Computed values

## cotunnite-type SrH2 [Pnma]
AM05 results
calculated direct band gap: 3.67 eV

## thortveitite-type dimanganese diphosphate
HSE results
calculated direct band gap: 5.43 eV